Formula; Symmetry; Method; Calculated Eg [eV]
trigonal Rb3K3Cd6AsP5; P31m, #157; SCAN0; 1.61
orthorhombic MoCo; Pnma, #62; HISS; 0.00